At the PBE+D3(BJ) level, Cd3ZnSe4 (space group P-43m) shows a calculated energy gap of 0.72 eV.
At the r2SCAN+rVV10 level, Fe₂TeO₆ (space group P4₂/mnm, #136) (FM ordering) shows a magnetic moment of 0.67 μB per atom.
At the MACE-MPA-0+D3(BJ) (machine-learned potential) level, Sn₂ZnO₃ (space group P4/nmm, #129) shows a volume per atom of 17.0 Å3/atom.
According to vdW-DF2, Mo₂Pt₃Pd (space group Pmm2, #25) (-1% equibiaxial strain in (001)) has a density of states within about 0.2 eV of the Fermi energy of 0.742 states/eV per atom, an energy relative to the unstrained structure of 3.689 meV per atom and an avg. in-plane stress (+ = tension) of -3.927 GPa.
At the rev-vdW-DF2 level, an ultrathin sheet of SnGeSe₂ shows a CBM depth below vacuum of 4.12 eV.
According to GGA-PBE, CSi₉ (space group R3m, #160) has a formation energy per atom of 0.19 eV atom⁻¹.
At the GGA-PBE level, Zn₅S₂Se₂Te (space group I4̄m2, #119) shows a volume per atom of 23.3 Å3/atom.
According to GGA-PBEsol, NbMoPt₂ (space group Pm, #6) (-1% equibiaxial strain in (001)) has a density of states within about 0.2 eV of the Fermi energy of 0.877 states/eV per atom, an energy relative to the unstrained structure of 4.334 meV per atom and an avg. in-plane stress (+ = tension) of -4.242 GPa.
According to DFT-LDA, HfTa₂TiSi₄ (space group Pmm2, #25) has a formation energy per atom of -0.41 eV atom⁻¹.
At the rVV10 level, PbCdSe₂ (space group P4/mmm, #123) (remark: without LO-TO splitting) shows a highest phonon wavenumber at q = 0 (without LO–TO splitting) of 119 1/cm.
At the GGA-PBEsol level, hexagonal CdTe (-0.5% equibiaxial strain in (0001)) shows a softest optical mode frequency at q = 0 (negative if unstable) of 26.84 1/cm.
At the PET-MAD-S 1.6 (machine-learned potential) level, Hg4SSeTe2 (space group Cm) shows a formation energy per atom of -0.20 eV atom⁻¹.
According to WC, YAlO₃ (space group R3̄c, #167) (+1% equibiaxial strain in (0001)) has a calculated Eg^dir of 4.913 eV.
According to GW (G0W0@PBE), zinc-blende SiGe (+0.75% equibiaxial strain in (001)) has a calculated Eg^dir of 1.970 eV.
At the GGA-PBE level, CdHg₅Te₆ (space group C2, #5) (under biaxial strain of +3% in the (001) plane, other dimensions fixed) shows a mh* (harmonic average over directions) of 0.697 m_e, an energy relative to the unstrained structure of 5.810 meV per atom and an avg. in-plane stress (+ = tension) of 0.827 GPa.
At the GGA-PBEsol level, NbTa (space group Cmmm, #65) (lattice parameters set to NbMo values) shows a density of states within about 0.2 eV of the Fermi energy of 1.270 states/eV per atom and a mean Fermi speed of 5.849 10⁵ m/s.